Relaxed structures from a DFT study of C on Hf's site near the interface of monoclinic HfO2(001) on amorphous SiO2

They can include metastable forms and reference structures, such as a clean host or a free molecule. Learned potentials proposed many of the starting structures, and made any amorphous part.

A periodic cell (CHf49O178Si39), relaxed in r2SCAN:
267
Lattice="11.4649 0 0 0.1224 11.5557 0 0 0 26.6217" pbc="T T T"
O 10.556 1.838 0.061
O 0.552 4.057 0.134
O 5.815 4.45 0.135
O 1.09 6.678 0.119
O 2.932 8.699 0.133
O 7.907 8.836 0.13
O 3.523 11.312 0.142
C 4.84 5.586 0.419
O 2.8 2.27 0.454
O 0.587 9.245 0.519
O 9.647 5.269 0.602
O 7.436 0.211 0.652
Hf 5.662 11.305 0.678
O 5.649 6.609 0.784
Hf 10.027 9.003 0.953
Hf 7.678 4.588 1.117
Hf 9.121 0.806 1.347
Hf 0.784 2.228 1.259
Hf 4.651 3.063 1.379
O 4.029 5.05 1.383
O 8.221 2.768 1.607
Hf 0.229 5.63 1.601
Hf 2.416 10.018 1.559
Hf 6.812 7.932 1.682
O 1.195 0.322 1.774
O 5.784 9.624 1.828
O 10.64 7.364 2.009
O 5.465 1.438 2.376
O 10.08 10.698 2.377
O 7.794 6.107 2.46
O 0.956 3.751 2.59
O 10.768 1.773 2.709
O 6.278 4.03 2.696
O 8.555 8.642 2.699
O 3.208 8.513 2.752
O 3.902 11.012 2.764
O 1.671 6.219 2.928
O 3.505 2.932 3.124
O 8.155 0.626 3.253
O 10.382 5.143 3.278
O 1.13 9.736 3.266
O 5.899 7.569 3.484
Hf 7.115 2.32 3.638
Hf 0.32 11.552 3.625
Hf 9.506 6.966 3.712
Hf 4.789 9.34 3.744
Hf 2.529 4.641 3.84
Hf 3.952 1.067 4.011
Hf 10.83 3.369 4.148
Hf 1.785 7.96 4.138
Hf 8.645 10.325 4.059
Hf 6.289 5.671 4.153
O 1.919 0.82 4.393
O 8.825 3.086 4.443
O 6.642 10.079 4.408
O 4.301 5.371 4.471
O 11.217 7.569 4.578
O 5.846 1.347 5.007
O 10.519 10.57 5.034
O 8.204 5.936 5.107
O 1.281 3.662 5.151
O 3.677 8.235 5.232
O 11.138 1.485 5.333
O 6.572 3.792 5.334
O 4.347 10.752 5.339
O 8.933 8.404 5.362
O 2.063 6.078 5.477
O 3.567 2.108 5.86
O 1.361 9.001 5.922
O 8.261 11.317 5.897
O 10.474 4.371 5.982
O 5.952 6.575 6.043
Hf 1.571 1.737 6.29
Hf 8.457 4.073 6.326
Hf 10.84 8.634 6.329
Hf 6.271 10.967 6.268
Hf 3.931 6.37 6.405
Hf 9.889 0.424 6.688
Hf 5.301 2.758 6.699
Hf 0.742 5.075 6.829
Hf 7.693 7.354 6.771
Hf 3.107 9.657 6.76
O 2.142 11.463 7.044
O 8.936 2.24 7.094
O 6.689 9.126 7.074
O 4.361 4.537 7.15
O 11.303 6.874 7.247
O 6.191 1.054 7.632
O 10.871 10.29 7.636
O 1.635 3.352 7.729
O 8.565 5.657 7.762
O 3.994 7.953 7.804
O 0.081 1.295 7.946
O 4.774 10.521 7.93
O 6.996 3.639 7.969
O 9.332 8.205 8.028
O 2.436 5.916 8.07
O 8.806 0.088 8.501
O 4.255 2.422 8.522
O 1.995 9.304 8.514
O 11.143 4.722 8.648
O 6.657 7.04 8.678
Hf 7.897 1.881 8.881
Hf 5.66 8.811 8.943
Hf 1.075 11.119 8.876
Hf 3.314 4.209 8.984
Hf 10.214 6.535 9.079
Hf 4.691 0.598 9.276
Hf 9.372 9.846 9.345
Hf 0.154 2.894 9.378
Hf 7.091 5.211 9.426
Hf 2.488 7.559 9.47
O 2.695 0.249 9.673
O 7.387 9.54 9.717
O 9.622 2.449 9.85
O 5.088 4.894 9.862
O 0.517 7.111 9.93
O 6.581 0.843 10.233
O 11.25 10.132 10.201
O 2.018 3.174 10.315
O 8.953 5.385 10.4
O 4.428 7.737 10.409
O 0.451 0.996 10.546
O 7.32 3.296 10.519
O 5.128 10.233 10.512
O 2.824 5.601 10.65
O 9.678 7.921 10.734
O 4.309 1.619 11.068
O 2.104 8.847 11.12
O 8.959 10.965 11.126
O 11.244 3.861 11.267
Hf 2.308 1.205 11.534
O 6.711 6.117 11.528
Hf 9.205 3.633 11.583
Hf 4.706 5.92 11.637
Hf 7.053 10.461 11.595
Hf 0.107 8.252 11.719
Hf 6.124 2.196 11.781
Hf 10.742 11.537 11.83
Hf 3.852 9.465 11.909
Hf 1.552 4.584 12.039
Hf 8.406 7.032 12.387
O 7.521 8.762 12.372
O 3.028 11.146 12.365
O 5.001 3.847 12.486
O 1.458 6.88 12.578
O 10.983 9.837 12.714
O 9.633 1.657 12.79
O 7.201 0.671 12.868
O 2.534 2.882 12.859
O 7.6 3.076 13.036
O 4.004 7.714 13.017
O 0.687 0.649 13.147
O 9.35 4.933 13.097
O 5.461 10.5 13.084
O 10.48 7.069 13.177
O 3.284 5.39 13.276
Si 3.996 3.093 13.548
O 4.769 1.584 13.616
Si 8.241 1.708 13.636
Si 2.712 6.881 13.597
O 0.476 4.778 13.664
Si 10.586 5.58 13.944
Si 5.029 0.033 14.243
O 1.59 9.808 14.263
O 8.08 6.938 14.374
Si 0.829 11.28 14.465
O 3.903 3.535 15.055
O 2.293 7.388 15.08
O 3.935 10.991 15.085
O 10.792 11.025 15.074
O 8.196 1.68 15.26
O 6.139 0.234 15.389
O 10.412 5.388 15.547
Si 1.589 8.78 15.534
O 8.935 9.136 15.574
O 1.538 0.406 15.702
Si 8.231 7.67 15.786
O 11.5 8.616 15.926
Si 10.346 9.77 16.013
Si 6.893 1.376 16.231
Si 2.902 11.099 16.305
O 5.992 2.722 16.443
O 6.773 7.827 16.447
Si 4.604 3.575 16.495
O 2.414 9.584 16.69
O 4.797 5.143 16.817
O 9.059 6.918 16.995
Si 10.276 5.861 17.084
O 3.508 2.954 17.497
O 10.273 10.296 17.524
O 3.426 0.299 17.566
O 0.183 6.567 17.582
O 7.234 0.774 17.692
O 4.574 7.709 17.673
Si 6.081 8.326 17.8
O 6.318 9.914 17.85
Si 4.223 6.145 17.958
O 2.645 5.976 18.15
O 10.032 4.69 18.227
Si 3.075 1.672 18.363
O 1.502 1.67 18.698
Si 7.048 11.079 18.706
Si 1.225 6.363 18.792
Si 10.08 10.556 19.092
O 6.64 7.748 19.228
O 5.005 5.685 19.299
O 8.477 10.661 19.368
O 10.744 0.352 19.48
O 3.983 1.733 19.679
Si 10.732 4.369 19.688
O 0.677 5.165 19.732
O 1.357 7.706 19.661
Si 0.395 1.446 19.865
O 5.969 11.392 19.865
O 11.032 2.819 19.989
O 10.762 9.359 19.954
Si 6.151 6.481 20.104
O 7.417 5.539 20.387
Si 0.75 8.908 20.532
O 1.833 10.126 20.467
Si 4.833 0.794 20.672
O 9.821 4.849 20.94
O 1.202 0.997 21.222
O 5.84 1.747 21.486
O 5.466 6.849 21.542
Si 8.37 5.032 21.587
Si 2.223 11.232 21.603
O 3.827 11.552 21.552
O 5.182 4.208 22.02
O 7.74 3.62 22.141
O 0.598 8.472 22.088
Si 6.243 3.02 22.365
Si 5.07 5.714 22.624
O 8.412 6.165 22.774
O 1.781 10.593 23.045
O 3.651 5.943 23.324
Si 0.828 9.305 23.464
O 6.117 2.441 23.888
O 6.113 5.731 23.859
O 10.86 9.821 23.999
Si 7.471 6.544 24.051
O 10.175 0.729 24.312
O 7.172 8.102 24.302
O 0.069 2.978 24.433
O 8.338 10.377 24.484
O 3.64 1.266 24.612
O 1.417 8.369 24.631
O 1.82 4.968 24.662
Si 3.398 5.163 24.727
O 4.086 3.721 24.807
O 10.69 5.398 24.807
Si 9.859 10.781 24.797
Si 4.867 2.324 24.883
Si 11.197 1.599 25.178
Si 0.43 4.391 25.162
Si 7.316 9.398 25.293
O 8.135 5.901 25.409
O 1.176 0.924 25.623
O 5.972 10.195 25.662
Si 9.707 6.155 25.838
O 4.111 5.98 25.944
Si 2.779 1.007 25.967
O 10.045 7.696 25.989
Si 1.511 8.161 26.253
O 5.338 1.861 26.384
O 9.983 10.792 26.42

A periodic cell (CHf49O178Si39, charge +1, net moment 1 μB), relaxed in r2SCAN:
267
Lattice="11.4649 0 0 0.1224 11.5557 0 0 0 26.6217" pbc="T T T"
O 10.598 1.853 0.017
O 0.657 4.083 0.039
O 6.34 4.123 0.143
O 1.207 6.649 0.116
O 2.962 8.819 0.084
O 7.974 8.803 0.089
O 3.603 11.359 0.058
C 4.383 6.209 0.27
O 5.437 6.9 0.449
O 9.727 5.259 0.506
O 0.608 9.234 0.55
O 2.881 2.295 0.56
O 7.553 0.119 0.719
Hf 5.761 11.317 0.658
Hf 10.008 8.98 0.989
O 3.985 5.334 1.082
Hf 0.84 2.231 1.227
Hf 4.808 3.213 1.249
Hf 7.897 4.47 1.203
Hf 9.217 0.766 1.394
Hf 0.234 5.583 1.595
Hf 6.816 7.924 1.623
Hf 2.484 10.126 1.584
O 1.224 0.329 1.752
O 8.372 2.665 1.762
O 5.821 9.614 1.808
O 10.675 7.338 1.989
O 5.507 1.519 2.322
O 7.763 6.153 2.372
O 10.14 10.653 2.416
O 0.958 3.763 2.556
O 10.833 1.753 2.701
O 6.327 4.042 2.706
O 3.228 8.536 2.697
O 8.562 8.631 2.667
O 3.967 11.056 2.729
O 1.692 6.21 2.896
O 3.605 3.069 3.052
O 10.33 5.102 3.191
O 8.199 0.586 3.292
O 1.201 9.777 3.271
O 5.858 7.538 3.379
Hf 7.146 2.291 3.635
Hf 0.226 0.009 3.653
Hf 9.514 6.962 3.697
Hf 4.816 9.351 3.724
Hf 3.987 1.172 3.937
Hf 2.531 4.638 3.857
Hf 10.831 3.355 4.148
Hf 6.297 5.672 4.131
Hf 1.808 7.968 4.112
Hf 8.669 10.304 4.085
O 1.958 0.881 4.338
O 4.306 5.398 4.442
O 6.663 10.031 4.407
O 8.848 3.061 4.468
O 11.23 7.564 4.544
O 5.851 1.335 4.976
O 10.551 10.572 5.047
O 1.273 3.665 5.134
O 8.213 5.936 5.057
O 3.687 8.242 5.188
O 11.167 1.483 5.326
O 6.589 3.793 5.326
O 8.957 8.396 5.342
O 4.36 10.752 5.309
O 2.072 6.089 5.464
O 3.585 2.168 5.795
O 10.481 4.404 5.943
O 1.375 8.992 5.898
O 8.273 11.301 5.902
O 5.965 6.603 6
Hf 1.602 1.747 6.278
Hf 8.466 4.072 6.323
Hf 10.86 8.635 6.324
Hf 6.267 10.967 6.257
Hf 3.944 6.381 6.39
Hf 9.9 0.423 6.697
Hf 5.316 2.771 6.689
Hf 3.122 9.666 6.733
Hf 0.748 5.084 6.824
Hf 7.699 7.363 6.761
O 2.156 11.472 7.013
O 8.96 2.248 7.095
O 4.384 4.555 7.137
O 6.704 9.133 7.069
O 11.316 6.881 7.237
O 6.198 1.06 7.61
O 10.883 10.284 7.632
O 1.646 3.356 7.707
O 8.569 5.667 7.732
O 4.002 7.963 7.772
O 0.097 1.293 7.939
O 4.781 10.527 7.91
O 7.006 3.638 7.958
O 9.34 8.207 8.017
O 2.443 5.92 8.055
O 8.816 0.088 8.495
O 4.248 2.423 8.49
O 2.006 9.312 8.491
O 11.146 4.72 8.625
O 6.656 7.04 8.65
Hf 7.905 1.883 8.878
Hf 5.664 8.816 8.932
Hf 1.083 11.119 8.871
Hf 3.319 4.218 8.973
Hf 10.217 6.537 9.074
Hf 4.693 0.605 9.262
Hf 9.375 9.844 9.347
Hf 0.158 2.895 9.371
Hf 7.096 5.217 9.413
Hf 2.485 7.567 9.457
O 2.7 0.256 9.659
O 7.389 9.534 9.717
O 9.629 2.443 9.845
O 5.093 4.892 9.848
O 0.518 7.113 9.921
O 6.581 0.85 10.218
O 11.255 10.139 10.195
O 2.023 3.183 10.301
O 8.96 5.375 10.364
O 4.429 7.743 10.382
O 0.459 1.003 10.545
O 7.323 3.299 10.504
O 5.128 10.241 10.496
O 2.827 5.609 10.635
O 9.68 7.921 10.729
O 4.31 1.626 11.052
O 2.102 8.849 11.104
O 8.959 10.972 11.117
O 11.246 3.867 11.253
Hf 2.313 1.215 11.53
O 6.718 6.132 11.506
Hf 9.205 3.639 11.57
Hf 4.709 5.924 11.62
Hf 7.052 10.472 11.589
Hf 0.103 8.257 11.719
Hf 6.123 2.206 11.77
Hf 10.743 11.547 11.827
Hf 3.851 9.473 11.892
Hf 1.55 4.592 12.03
Hf 8.392 7.048 12.408
O 7.527 8.785 12.384
O 3.014 11.148 12.351
O 5.003 3.856 12.467
O 1.455 6.884 12.572
O 10.978 9.843 12.709
O 9.629 1.666 12.784
O 7.197 0.684 12.856
O 2.536 2.891 12.855
O 7.598 3.09 13.02
O 4.01 7.711 12.986
O 9.341 4.954 13.071
O 5.449 10.515 13.069
O 0.668 0.637 13.164
O 10.467 7.085 13.195
O 3.286 5.389 13.252
Si 4 3.116 13.543
O 4.765 1.601 13.613
Si 8.235 1.723 13.627
Si 2.721 6.88 13.577
O 0.467 4.788 13.653
Si 10.575 5.583 13.938
Si 5.025 0.046 14.234
O 1.593 9.788 14.255
O 8.022 6.935 14.383
Si 0.814 11.251 14.471
O 3.937 3.586 15.044
O 2.33 7.37 15.069
O 3.932 11.011 15.083
O 10.792 10.967 15.111
O 8.18 1.706 15.25
O 6.146 0.227 15.373
O 10.374 5.358 15.535
Si 1.613 8.753 15.521
O 8.962 9.069 15.633
O 1.52 0.384 15.707
Si 8.18 7.641 15.81
O 11.532 8.551 15.92
Si 10.378 9.699 16.045
Si 6.889 1.37 16.224
Si 2.892 11.085 16.301
O 6.73 7.922 16.447
O 5.952 2.685 16.481
Si 4.574 3.554 16.514
O 2.428 9.563 16.678
O 4.79 5.102 16.914
O 8.931 6.793 17.007
Si 10.183 5.774 17.083
O 3.421 2.913 17.446
O 3.385 0.267 17.587
O 11.518 6.522 17.617
O 4.505 7.705 17.631
O 10.35 10.184 17.577
O 7.273 0.751 17.668
Si 5.987 8.379 17.786
O 6.169 9.977 17.906
Si 4.145 6.153 17.969
O 2.558 5.953 18.085
O 9.983 4.564 18.202
Si 3.016 1.65 18.351
O 1.455 1.618 18.748
Si 7.033 11.095 18.706
Si 1.143 6.278 18.771
Si 10.06 10.473 19.122
O 6.548 7.81 19.211
O 8.449 10.577 19.328
O 4.846 5.787 19.384
O 10.71 0.27 19.535
O 3.94 1.748 19.655
Si 10.669 4.273 19.678
O 0.624 5.062 19.705
O 1.289 7.596 19.682
Si 0.358 1.367 19.917
O 6.067 11.554 19.92
O 10.711 9.289 20.049
O 10.988 2.739 20.065
Si 6.078 6.548 20.093
O 7.35 5.584 20.254
Si 0.71 8.802 20.545
O 1.809 9.998 20.479
Si 4.797 0.844 20.665
O 9.724 4.804 20.892
O 1.176 0.857 21.266
Si 8.255 5.059 21.478
O 3.834 11.473 21.471
O 5.581 1.871 21.613
O 5.519 6.931 21.575
Si 2.256 11.115 21.574
O 7.541 3.693 22.017
O 0.625 8.33 22.127
O 4.948 4.368 22.21
Si 6.058 3.173 22.394
Si 4.951 5.921 22.701
O 8.263 6.17 22.682
O 1.98 10.382 23.045
O 3.505 6.491 23.168
Si 1.033 9.122 23.46
O 6.134 2.666 23.939
O 5.954 5.931 23.966
Si 7.413 6.606 24.002
O 7.211 8.185 24.213
O 10.432 0.585 24.279
O 11.251 9.646 24.31
O 0.114 2.985 24.367
O 1.786 5.094 24.443
Si 2.671 6.416 24.532
O 8.62 10.265 24.458
O 1.729 7.932 24.582
O 3.661 1.638 24.651
O 10.711 5.42 24.731
Si 10.113 10.679 24.866
Si 5.039 2.433 25.055
Si 0.456 4.413 25.072
Si 11.289 1.612 25.157
Si 7.451 9.422 25.24
O 8.173 6.002 25.311
O 6.143 10.28 25.595
O 1.28 1.03 25.665
O 4.46 3.844 25.68
Si 9.726 6.183 25.762
O 3.741 6.465 25.76
Si 2.884 1.128 26
O 10.153 7.694 25.988
O 5.489 1.688 26.414
Si 1.55 8.166 26.414
O 10.108 10.776 26.479

A periodic cell (CHf49O178Si39, charge +2), relaxed in r2SCAN:
267
Lattice="11.4649 0 0 0.1224 11.5557 0 0 0 26.6217" pbc="T T T"
O 10.596 1.858 0.022
O 0.668 4.081 0.038
O 1.208 6.643 0.128
O 2.981 8.778 0.124
O 7.986 8.802 0.087
O 3.585 11.319 0.07
O 6.444 4.093 0.192
C 4.415 6.217 0.248
O 5.468 6.915 0.407
O 9.744 5.275 0.502
O 0.626 9.236 0.548
O 2.865 2.242 0.569
Hf 5.766 11.34 0.641
O 7.564 0.127 0.711
Hf 10.014 8.974 0.986
O 4.037 5.355 1.087
Hf 0.846 2.227 1.22
Hf 4.827 3.246 1.169
Hf 7.955 4.468 1.264
Hf 9.235 0.761 1.397
Hf 0.232 5.577 1.587
Hf 6.812 7.936 1.612
Hf 2.48 10.129 1.587
O 1.208 0.314 1.764
O 8.391 2.638 1.798
O 5.82 9.63 1.813
O 10.684 7.341 2.003
O 5.515 1.522 2.308
O 7.766 6.18 2.396
O 10.156 10.646 2.426
O 0.949 3.761 2.556
O 10.837 1.746 2.712
O 6.351 4.046 2.738
O 3.216 8.534 2.702
O 8.565 8.639 2.667
O 3.953 11.054 2.751
O 1.692 6.202 2.903
O 3.608 3.076 3.03
O 10.301 5.088 3.177
O 8.195 0.564 3.292
O 1.209 9.767 3.299
O 5.838 7.535 3.367
Hf 7.142 2.278 3.624
Hf 0.225 0.009 3.66
Hf 9.504 6.961 3.691
Hf 4.824 9.354 3.724
Hf 2.533 4.622 3.849
Hf 3.988 1.2 3.904
Hf 10.824 3.35 4.141
Hf 6.295 5.673 4.122
Hf 1.798 7.944 4.125
Hf 8.672 10.296 4.083
O 1.959 0.886 4.336
O 4.302 5.396 4.449
O 6.664 10.018 4.418
O 8.846 3.045 4.484
O 11.226 7.554 4.559
O 5.84 1.325 4.974
O 1.266 3.658 5.131
O 8.209 5.929 5.066
O 10.551 10.559 5.061
O 3.677 8.234 5.188
O 11.166 1.474 5.331
O 6.585 3.788 5.34
O 8.949 8.386 5.346
O 4.362 10.728 5.329
O 2.066 6.079 5.472
O 3.583 2.177 5.785
O 10.477 4.404 5.944
O 1.375 8.971 5.935
O 8.272 11.299 5.908
O 5.961 6.606 6.004
Hf 1.606 1.743 6.267
Hf 8.462 4.067 6.319
Hf 10.85 8.63 6.327
Hf 6.267 10.963 6.255
Hf 3.945 6.375 6.38
Hf 9.896 0.421 6.695
Hf 5.318 2.763 6.676
Hf 3.13 9.664 6.732
Hf 0.74 5.077 6.815
Hf 7.695 7.355 6.757
O 2.144 11.46 7.014
O 8.964 2.247 7.107
O 4.382 4.549 7.14
O 6.698 9.126 7.077
O 11.311 6.873 7.246
O 6.199 1.058 7.614
O 10.884 10.282 7.649
O 1.643 3.355 7.707
O 8.565 5.663 7.744
O 3.996 7.957 7.778
O 0.093 1.296 7.942
O 4.778 10.523 7.921
O 7.003 3.635 7.965
O 9.338 8.208 8.017
O 2.44 5.916 8.06
O 8.82 0.091 8.504
O 4.245 2.415 8.488
O 2.021 9.315 8.544
O 11.143 4.716 8.638
O 6.65 7.035 8.663
Hf 7.904 1.881 8.877
Hf 5.666 8.81 8.927
Hf 1.073 11.126 8.867
Hf 3.322 4.202 8.954
Hf 10.213 6.534 9.068
Hf 4.692 0.601 9.257
Hf 9.378 9.843 9.342
Hf 0.149 2.888 9.364
Hf 7.094 5.208 9.408
Hf 2.479 7.536 9.441
O 2.693 0.27 9.645
O 7.391 9.547 9.708
O 9.627 2.446 9.861
O 5.084 4.887 9.854
O 0.506 7.123 9.928
O 6.576 0.847 10.225
O 11.268 10.12 10.218
O 2.024 3.163 10.298
O 8.953 5.385 10.384
O 4.408 7.739 10.4
O 0.453 0.997 10.541
O 7.32 3.299 10.509
O 5.133 10.23 10.498
O 2.81 5.595 10.635
O 9.653 7.939 10.724
O 4.305 1.611 11.061
O 8.961 10.977 11.115
O 2.097 8.798 11.162
O 11.257 3.845 11.282
Hf 2.309 1.2 11.517
O 6.707 6.118 11.518
Hf 9.203 3.644 11.578
Hf 4.71 5.904 11.627
Hf 7.054 10.495 11.572
Hf 11.517 8.306 11.711
Hf 10.61 0.02 11.837
Hf 6.122 2.211 11.773
Hf 3.91 9.437 11.911
Hf 1.582 4.556 11.986
O 3 11.09 12.293
Hf 8.377 7.05 12.383
O 7.488 8.779 12.354
O 4.984 3.844 12.481
O 1.472 6.986 12.576
O 10.943 9.874 12.729
O 9.628 1.672 12.804
O 7.193 0.696 12.859
O 2.524 2.876 12.854
O 7.602 3.102 13.02
O 4.047 7.687 13.018
O 9.375 4.96 13.08
O 5.445 10.515 13.066
O 0.691 0.631 13.152
O 3.254 5.391 13.236
O 10.452 7.131 13.176
O 4.745 1.578 13.619
Si 8.229 1.734 13.642
Si 3.988 3.088 13.556
O 0.535 4.965 13.621
Si 2.74 6.886 13.607
Si 10.576 5.648 13.939
Si 5.029 0.033 14.253
O 1.59 9.787 14.253
O 8.036 6.951 14.362
Si 0.824 11.257 14.475
O 3.909 3.58 15.045
O 2.33 7.373 15.086
O 3.937 10.971 15.08
O 10.807 10.985 15.124
O 8.169 1.719 15.26
O 6.153 0.225 15.378
O 10.41 5.379 15.525
Si 1.603 8.76 15.529
O 8.962 9.086 15.615
O 1.549 0.401 15.688
Si 8.184 7.658 15.8
O 11.52 8.55 15.904
Si 10.376 9.71 16.049
Si 6.88 1.376 16.239
Si 2.901 11.087 16.304
O 6.729 7.931 16.42
O 5.933 2.686 16.469
Si 4.556 3.56 16.518
O 2.408 9.575 16.685
O 4.774 5.112 16.892
O 8.939 6.798 16.979
Si 10.197 5.788 17.084
O 3.41 2.923 17.455
O 3.409 0.279 17.571
O 11.52 6.548 17.623
O 4.508 7.714 17.612
O 10.349 10.176 17.582
O 7.262 0.76 17.68
Si 5.992 8.383 17.771
O 6.179 9.98 17.892
Si 4.143 6.164 17.959
O 2.556 5.968 18.077
O 9.993 4.573 18.187
Si 3.02 1.649 18.355
O 1.46 1.592 18.743
Si 7.031 11.093 18.714
Si 1.147 6.292 18.777
Si 10.062 10.471 19.13
O 6.565 7.801 19.182
O 8.45 10.575 19.327
O 4.852 5.793 19.364
O 10.709 0.27 19.535
O 3.947 1.746 19.654
Si 10.672 4.276 19.671
O 0.623 5.072 19.701
O 1.299 7.605 19.691
Si 0.361 1.363 19.917
O 6.059 11.538 19.924
O 10.999 2.741 20.046
Si 6.086 6.55 20.076
O 10.716 9.29 20.056
O 7.349 5.576 20.245
O 1.813 10.008 20.491
Si 0.717 8.809 20.556
Si 4.803 0.847 20.671
O 9.719 4.796 20.881
O 1.175 0.864 21.271
Si 8.254 5.059 21.474
O 3.836 11.487 21.483
O 5.601 1.881 21.596
O 5.523 6.95 21.551
Si 2.26 11.127 21.584
O 7.534 3.708 22.039
O 0.634 8.335 22.138
O 4.94 4.389 22.163
Si 6.04 3.192 22.387
Si 4.955 5.935 22.673
O 8.272 6.186 22.662
O 1.985 10.393 23.056
O 3.512 6.508 23.152
Si 1.042 9.132 23.467
O 6.052 2.706 23.935
O 5.959 5.932 23.939
Si 7.417 6.611 23.982
O 7.202 8.19 24.203
O 10.418 0.59 24.282
O 11.261 9.651 24.323
O 0.132 2.977 24.372
O 1.785 5.108 24.431
Si 2.691 6.412 24.517
O 8.627 10.259 24.459
O 3.632 1.548 24.632
O 1.746 7.941 24.598
O 10.719 5.414 24.728
Si 10.117 10.68 24.866
Si 4.945 2.457 25.04
Si 0.47 4.411 25.067
Si 11.283 1.609 25.158
Si 7.456 9.417 25.232
O 8.186 6.024 25.29
O 6.154 10.28 25.6
O 1.256 0.996 25.68
O 4.328 3.79 25.709
Si 9.733 6.185 25.747
O 3.751 6.457 25.753
Si 2.865 1.085 25.993
O 10.173 7.694 25.992
O 5.46 1.684 26.383
Si 1.558 8.153 26.411
O 10.112 10.773 26.484
